Computed values

Ba5Zn5In in P-6m2
functional: DFT-r2SCAN
optical dielectric constant (real part, 633 nm): -5.0
ε2 at 633 nm: 12

Ni5Pt3 in P4/mmm
functional: DFT-r2SCAN
optical dielectric constant (real part, 633 nm): -16
ε2 at 633 nm: 20

La6As3Se2S in C2/m
functional: r²SCAN+rVV10
optical dielectric constant (real part, 633 nm): 5.5
ε2 at 633 nm: 1.2

MgPd4Zn2Ge in P4/mmm
functional: DFT-r2SCAN
optical dielectric constant (real part, 633 nm): -8.1
ε2 at 633 nm: 7.4